Computed values

DFT (r2SCAN) run on Rh5W in P-62m finished: crystallographic density D_x = 13.85 g/cm³, average nearest-neighbor distance = 2.679 Å, lattice parameter along the a axis = 4.719 Å, unit-cell parameter c = 4.340 Å, mean bond length between the Rh site and its 12 nearest neighbours = 2.702 Å
hybrid DFT (HSE06) run on Co2MnGe in Fm-3m, at 2.5 GPa finished: total magnetic moment per atom = 1.34 μB per atom [observed: Co2MnGe (L21, Fm-3m) at ambient pressure: saturation moment per atom 1.28 μB (spontaneous magnetisation at 4.2 or 5 K)]
hybrid DFT (HSE06) run on MoNi3Zn2 in P4/mmm finished: DOS near E_F (about ±0.2 eV) = 0.415 states/eV per atom
DFT (PBEsol) run on Ba3SiSeS3O in R3m finished: direction-averaged optical dielectric constant = 4.872, zero-frequency electronic refractive index (directional average) = 2.207, birefringence Δn (n_e − n_o) = -0.181
DFT (PBEsol) run on SrBaH3Cl in C2/m finished: bulk modulus B_0 = 38 GPa
DFT (r2SCAN) run on In2MoNaF6 in Fm-3m finished: maximum local spin moment = 1.965 μB
DFT (PBEsol) run on TeS2 in P4_12_12 finished: calculated direct band gap = 0.956 eV
DFT (PBEsol) run on ordered Si0.25Ge0.75O2 in C2 finished: polycrystalline transverse sound velocity = 2.731 km s⁻¹, Θ_D (elastic) = 359.7 K
M11 run on Pb3GeO6 in R-3 finished: calculated band gap E_g = 5.62 eV
hybrid DFT (HSE06) run on ZnNa4AsP in R3m finished: atomic volume = 26.2 Å^3/atom
hybrid DFT (HSE06) run on Si5C in P3m1 (remark: without LO-TO splitting) finished: top zone-centre optical mode = 757 1/cm
GAM run on ordered Mg0.75Hg0.25S in P-43m finished: C44 = 31.27 GPa, ν_H = 0.319, v_L (polycrystal) = 4.812 km s⁻¹, polycrystalline transverse sound velocity = 2.483 km s⁻¹, Θ_D (elastic) = 286.7 K